Simulation summary

Compound & Symmetry & Case & Functional & Remark & Result \\
\hline
Na2Te2O5 & #15 & Nb replacing Te (Nb_Te), 8f site at (0.06, 0.5, 0.18) & r²SCAN with HSE06 band edges & - & number of unpaired electrons (q = +1) 0.00; number of unpaired electrons (q = 0) 1; number of unpaired electrons (q = -1) 0.00 \\
Sr6SeS5 & #12 & S self-interstitial (S_i) & r²SCAN+rVV10 with HSE06 band edges & - & number of unpaired electrons (q = +1) 1; number of unpaired electrons (q = 0) 0.00; number of unpaired electrons (q = -2) 0.00 \\
MgNa4TeO6 & #5 & Sb replacing Te (Sb_Te) & r²SCAN with HSE06 band edges & further charges may be stable & number of unpaired electrons (q = 0) 1; number of unpaired electrons (q = -1) 0.00 \\
Cs2GeCl6 & #225 & Sb replacing Ge (Sb_Ge) & r²SCAN+rVV10 with HSE06 band edges & - & number of unpaired electrons (q = +1) 0.00; number of unpaired electrons (q = 0) 1; number of unpaired electrons (q = -1) 0.00 \\
delta-BiB3O6 & - & missing Bi atom (V_Bi) & r²SCAN with HSE06 band edges & further charges may be stable & number of unpaired electrons (q = +2) 1; number of unpaired electrons (q = +1) 2; number of unpaired electrons (q = -2) 1; number of unpaired electrons (q = -3) 0.00 \\
MgAgAs-type SnAuSc & - & Ba replacing Au (Ba_Au) & r²SCAN with HSE06 band edges & - & number of unpaired electrons (q = +1) 0.00; number of unpaired electrons (q = 0) 1 \\
wurtzite BeTe & #186 & Cu replacing Be (Cu_Be) & r²SCAN with HSE06 band edges & further charges may be stable & number of unpaired electrons (q = 0) 1; number of unpaired electrons (q = -1) 0.00 \\
PNF2 & #36 & N-on-F antisite (N_F) & r²SCAN+rVV10 with HSE06 band edges & - & number of unpaired electrons (q = +1) 1; number of unpaired electrons (q = 0) 0.00; number of unpaired electrons (q = -1) 1; number of unpaired electrons (q = -2) 0.00 \\
Cu3VTe3S & R3m & Mo on V's site & r²SCAN with HSE06 band edges & further charges may be stable & number of unpaired electrons (q = +1) 0.00; number of unpaired electrons (q = 0) 1 \\
scheelite-type ZnSrF4 & - & Li replacing Sr (Li_Sr) & r²SCAN with HSE06 band edges & - & number of unpaired electrons (q = +1) 0.00; number of unpaired electrons (q = 0) 1; number of unpaired electrons (q = -1) 0.00 \\
orthorhombic perovskite InLaO3 & - & O self-interstitial (O_i) & r²SCAN with HSE06 band edges & - & number of unpaired electrons (q = +2) 0.00; number of unpaired electrons (q = +1) 1; number of unpaired electrons (q = 0) 0.00; number of unpaired electrons (q = -2) 0.00 \\
LaAgOTe & P4/nmm & Te vacancy & r²SCAN with HSE06 band edges & - & number of unpaired electrons (q = +2) 0.00; number of unpaired electrons (q = 0) 0.00; number of unpaired electrons (q = -1) 1; number of unpaired electrons (q = -2) 0.00 \\
chalcopyrite ZnSiAs2 & - & Si-on-Zn antisite (Si_Zn) & r²SCAN with HSE06 band edges & - & number of unpaired electrons (q = +2) 0.00; number of unpaired electrons (q = +1) 1; number of unpaired electrons (q = 0) 0.00 \\
GaAlN2 & Pmc21 & interstitial N & r²SCAN with HSE06 band edges & further charges may be stable & number of unpaired electrons (q = +3) 0.00; number of unpaired electrons (q = +2) 1; number of unpaired electrons (q = +1) 2; number of unpaired electrons (q = 0) 1; number of unpaired electrons (q = -1) 0.00 \\
majindeite (Mo3Mg2O8) & - & Cl replacing O (Cl_O), Wyck. 2a, frac. coords. 0 0 0.05 & r²SCAN with HSE06 band edges & - & number of unpaired electrons (q = +1) 0.00; number of unpaired electrons (q = 0) 1; number of unpaired electrons (q = -1) 0.00 \\
Ga2SrO4 & #14 & Mg replacing Ga (Mg_Ga), Wyckoff position 4e at (0.3, 0.59, 0.89) & r²SCAN with HSE06 band edges & further charges may be stable & number of unpaired electrons (q = 0) 1; number of unpaired electrons (q = -1) 0.00 \\
alpha-Al2O3 & - & Na replacing Al (Na_Al) & r²SCAN with HSE06 band edges & further charges may be stable & number of unpaired electrons (q = -1) 1; number of unpaired electrons (q = -2) 0.00 \\
VGaO4 & #63 & Si replacing vanadium (Si_V) & r²SCAN with HSE06 band edges & - & number of unpaired electrons (q = +1) 0.00; number of unpaired electrons (q = 0) 1; number of unpaired electrons (q = -1) 0.00 \\
SbSiTe3 & #148 & Br replacing Te (Br_Te) & r²SCAN+rVV10 with HSE06 band edges & - & number of unpaired electrons (q = +1) 0.00; number of unpaired electrons (q = 0) 1; number of unpaired electrons (q = -1) 0.00 \\
2H-SnS2 & #164 & Ga replacing Sn (Ga_Sn) & r²SCAN+rVV10 with HSE06 band edges & - & number of unpaired electrons (q = +1) 0.00; number of unpaired electrons (q = 0) 1; number of unpaired electrons (q = -1) 0.00 \\
La2NBr2F & #72 & Br-on-N antisite (Br_N) & r²SCAN with HSE06 band edges & further charges may be stable & number of unpaired electrons (q = +2) 0.00; number of unpaired electrons (q = +1) 1 \\
zircon-type VScO4 & #141 & F replacing O (F_O) & r²SCAN with HSE06 band edges & further charges may be stable & number of unpaired electrons (q = +1) 0.00; number of unpaired electrons (q = 0) 1 \\
zinc-blende BN & - & N self-interstitial (N_i) & r²SCAN with HSE06 band edges & - & number of unpaired electrons (q = +1) 0.00; number of unpaired electrons (q = 0) 1; number of unpaired electrons (q = -1) 0.00 \\
SnZnF6 & #148 & F self-interstitial (F_i) & r²SCAN with HSE06 band edges & - & number of unpaired electrons (q = 0) 1; number of unpaired electrons (q = -1) 0.00 \\